Calculated properties

1. the reaction WOCl4* → WCl4* + O* on Si-terminated tetragonal WSi2(112) precovered with 14.5 Si per nm², 1.24 nm² cell: rev-vdW-DF2 (remark: this method missed its lab check on clean surfaces' barriers; the surface itself rearranges; an adsorbed state may be short-lived; the layer rearranges into a lower form than its reference; the barrier may be too high, as the path starts above the reactants' lowest state; the saddle has no imaginary mode on a rigid slab; the search may have missed a lower arrangement of the layer; further bonds break past the saddle) activation barrier for the back reaction starting from separately adsorbed products 1.67 eV
2. R3m InGaZnO4 with 11.1% of the Ga atoms replaced by Se (1.4×10²¹ cm⁻³), crystal with Ga and Zn in separate layers, periodic array of neutral dopants, at the undoped r2SCAN lattice, site symmetry m, no spin-orbit coupling: LAK on r2SCAN geometries (remark: not checked against measurements; another form is close in energy, and other methods may prefer it) calculated first moment of the lowest minority-spin in-gap impurity band above the VBM 0.22 eV, calculated lower edge of the lowest minority-spin in-gap impurity band relative to the VBM 0.03 eV, calculated E_top − E_VBM of the lowest minority-spin in-gap impurity band 0.26 eV, occupancy f of the lowest minority-spin impurity band (IB) in the gap 100 %, share on Se of the lowest minority-spin impurity band in the gap 16 %, proportion of the lowest in-gap impurity band localised on the neighbours of Se (minority spin) 54 %
3. amorphous In-Zn mixed oxide with a molar In-to-Zn ratio of 1:5, Zn atom (bonded to 3 O and 1 H; to 4 O without the defect; 2.09 Å from the defect) at an O vacancy holding one H (charge +1; as H on metal; the missing O was bonded to 4 Zn; nearest metals Zn at 1.9 Å, Zn at 2.0 Å, Zn at 2.1 Å, Zn at 2.1 Å and Zn at 3.5 Å): LAK on r2SCAN geometries (remark: such values missed their lab check; a learned potential made the glass; the sign means little, as η is near 1) C_Q(⁶⁷Zn) -43.5 MHz
4. clean (10-10) facet of GaN, ordered monolayer of the alcohol C18H38O (R-OH → RO* + H*, R = octadecyl, H* on a surface anion), 4.06 molecules per nm², 2 per cell: rev-vdW-DF2 n(gauche) for the tail bonds 0 per cell, average number of bonds to the surface 1 per molecule, mean O_ads–Ga_surf bond length 1.85 Å
5. P42/nmc tetragonal Hf0.25Zr0.75O2, Ga on 12.5% of cation sites, compensating O vacancies on 3.12% of O sites, stress-free, one quasi-random Zr21Hf7Ga4O62 cell: DFT (LDA) (remark: not checked against measurements; the tetragonal cell is distorted, and is tetragonal only on average) one third of the trace of the optical dielectric tensor 5.28
6. anatase TiO2 (space group I41/amd), vacancy of O next to interstitial H, charge +1, C2v symmetry, local vibrational mode: the highest of 2: PBEsol at r2SCAN's lattice (remark: the H fills the vacancy) ω_harm (72-site cell, 1 k-point) 1252 cm⁻¹
7. gaseous HfCl2(OH), name: dichloro(hydroxo)hafnium: binary-encounter-Bethe (BEB) theory on G0W0 levels//ωB97X-D3(BJ) (remark: not checked against measurements) peak total electron-impact ionisation cross-section 13.5 Å², electron energy at which the ionization cross section peaks 70 eV
8. zircon-type ZrSiO4, silicon-site phosphorus, charge 0, spin 1/2, about Cs symmetry, nucleus: P with 4 O at 1.52 to 1.55 Å, part of the defect, 3.69 Å from the atom with the most spin: DFT-HSE06 (remark: this charge is never the stable one) net unpaired spin inside the atomic Voronoi polyhedron 0.008 electrons, site-projected net spin of p character (PAW sphere) 0.004 electrons, integrated d spin density inside the atomic PAW sphere 0.003 electrons